DFT results

orthorhombic Nb-V-Pd-In compound Nb₂V₂PdIn [Cmm2], m/n superlattice, m = 2, n = 2 | BEEF-vdW (remark: doubtful: it includes the strain energy of another functional's geometry) | formation energy: -0.1 eV atom⁻¹
monoclinic BaBi₂CaH₂Zn₂ [Pm], m/n superlattice, m = 1, n = 1 | PBEsol+D3(BJ) (remark: doubtful: it includes the strain energy of another functional's geometry) | formation energy: -0.5 eV atom⁻¹
Nb2Pd3Pt3 [Pmmm], 1 + 1 superlattice | r2SCAN meta-GGA | formation energy: -0.6 eV atom⁻¹
cubic Cd-Hf-Pd compound CdHfPd₂ [Fm3̄m] | DFT (PBEsol) | formation energy: -0.6 eV atom⁻¹
orthorhombic Cu-In compound Cu₃In [Pmmn] | PET-OMAD-S (machine-learned potential) | formation energy: 0.0 eV atom⁻¹
tetragonal AlFe₂GaIr₂Ti₂ [P4̄m2], m/n superlattice, m = 1, n = 1 | rMS-RPBEl | formation energy: -0.8 eV atom⁻¹
tetragonal Sr₂Au₃Al₄As (strontium gold aluminum arsenide) [P4̄m2] | DFT-LDA (remark: doubtful: it includes the strain energy of another functional's geometry) | formation energy: -0.7 eV atom⁻¹
W4Ni [I4/m] | PET-OMat-S (machine-learned potential) | formation energy: 0.2 eV atom⁻¹
orthorhombic Rh-Co-Ni compound Rh₆CoNi [Pmma], m/n superlattice, m = 2, n = 2 | DFT (PBEsol) | formation energy: 0.1 eV atom⁻¹
tetragonal Mn₂Fe₄SnSi (manganese iron tin silicide) [P4/mmm], m/n superlattice, m = 1, n = 1 | DFT (PBEsol) | formation energy: -0.2 eV atom⁻¹
orthorhombic Ba₂AgIrS₄ (barium silver iridium sulfide) [Amm2], m/n superlattice, m = 2, n = 2 | PET-MAD-S 1.6 (machine-learned potential) | formation energy: -1.3 eV atom⁻¹
MnRh [Pm-3m] | MACE-MPA-0 (machine-learned potential) | formation energy: -0.2 eV atom⁻¹